Computed values

| compound | symmetry | method | result |
|---|---|---|---|
| RbAg2OsBr8 | P-1 | r2SCAN+rVV10 | Os spin moment magnitude (with SOC) 1.23 μ_B |
| NiSr2PoO6 | No. 12 | r2SCAN+U | E_above_hull 0.0 meV atom⁻¹; ρ 6.78 g cm⁻³; E_form (SOC) -1.919 eV/atom |